DFT results

Compound  Symmetry  Method  Result
LaAl3Si2  P6/mmm  r2SCAN  modulus of the aluminum nuclear quadrupole coupling e²Qq/h 0.517 MHz; highest nuclear quadrupole resonance frequency of aluminum 0.146 MHz; Vzz(Si) 0.77 ×10²¹ V/m²; asymmetry parameter η of the Si EFG tensor 0.00
Cs2IBr7  I4/mmm  r2SCAN+rVV10  modulus of the iodine nuclear quadrupole coupling e²Qq/h 2284 MHz; highest nuclear quadrupole resonance frequency of iodine 685 MHz
K2VCl4F2  C2/m  r2SCAN+U+rVV10  modulus of the vanadium nuclear quadrupole coupling e²Qq/h 0.227 MHz; highest nuclear quadrupole resonance frequency of vanadium 0.044 MHz; Vzz(Cl) 10.7 ×10²¹ V/m²; asymmetry parameter η of the Cl EFG tensor 0.15; modulus of the chlorine nuclear quadrupole coupling e²Qq/h 21.1 MHz; highest nuclear quadrupole resonance frequency of chlorine 10.6 MHz
GeV4Te4S4  F-43m  r2SCAN  modulus of the vanadium nuclear quadrupole coupling e²Qq/h 2.86 MHz; highest nuclear quadrupole resonance frequency of vanadium 0.608 MHz; Vzz(Te) 45.9 ×10²¹ V/m²; asymmetry parameter η of the Te EFG tensor 0.02; Vzz(S) -3.46 ×10²¹ V/m²; asymmetry parameter η of the S EFG tensor 0.11
ScHfIn2  Cmmm  r2SCAN  modulus of the hafnium nuclear quadrupole coupling e²Qq/h 1046 MHz; highest nuclear quadrupole resonance frequency of hafnium 212 MHz; Vzz(In) -14.1 ×10²¹ V/m²; asymmetry parameter η of the In EFG tensor 0.07; modulus of the indium nuclear quadrupole coupling e²Qq/h 264 MHz; highest nuclear quadrupole resonance frequency of indium 43.9 MHz
Ba3MgTa2O9  P-3m1  r2SCAN  modulus of the tantalum nuclear quadrupole coupling e²Qq/h 243 MHz; highest nuclear quadrupole resonance frequency of tantalum 52.1 MHz
TaPt6In  P4/mmm  r2SCAN  modulus of the indium nuclear quadrupole coupling e²Qq/h 56.8 MHz; highest nuclear quadrupole resonance frequency of indium 9.47 MHz
SrMg3Cu  P21/m  r2SCAN  modulus of the copper nuclear quadrupole coupling e²Qq/h 17.0 MHz; highest nuclear quadrupole resonance frequency of copper 8.95 MHz
LaPd2ZnGa  I-4m2  r2SCAN  modulus of the palladium nuclear quadrupole coupling e²Qq/h 80.8 MHz; highest nuclear quadrupole resonance frequency of palladium 22.2 MHz; Vzz(Zn) 0.95 ×10²¹ V/m²; asymmetry parameter η of the Zn EFG tensor 0.00; modulus of the zinc nuclear quadrupole coupling e²Qq/h 2.82 MHz; highest nuclear quadrupole resonance frequency of zinc 0.845 MHz
Zr2TiIr9  P4/mmm  r2SCAN  modulus of the titanium nuclear quadrupole coupling e²Qq/h 1.75 MHz; highest nuclear quadrupole resonance frequency of titanium 0.375 MHz
Sc2HfS4  Cmmm  r2SCAN  modulus of the hafnium nuclear quadrupole coupling e²Qq/h 289 MHz; highest nuclear quadrupole resonance frequency of hafnium 61.3 MHz
BaPdAl2  Cmcm  r2SCAN  modulus of the palladium nuclear quadrupole coupling e²Qq/h 132 MHz; highest nuclear quadrupole resonance frequency of palladium 39.2 MHz; Vzz(Al) 2.73 ×10²¹ V/m²; asymmetry parameter η of the Al EFG tensor 0.09; modulus of the aluminum nuclear quadrupole coupling e²Qq/h 9.69 MHz; highest nuclear quadrupole resonance frequency of aluminum 2.90 MHz